First-principles data

## ZrSnTi2Se8, sheet
r²SCAN results
remark: doubtful: it includes the strain energy of another functional's geometry
mixing energy relative to isostructural ZrTiSe$_{4}$ and SnTiSe$_{4}$ sheets: 9.158 meV atom⁻¹